Si, Mn at a substitutional site (Mn$_{\mathrm{Si}}$), charge +1, spin 1, about Td symmetry, nucleus: Si with 4 Si at 2.35 to 2.36 Å, 3.88 Å from the atom with the most spin, mean of 12 alike
functional: r2SCAN on HSE06 geometries
remark: may be spin-contaminated
net unpaired spin inside the atomic Voronoi polyhedron: -0.012 electrons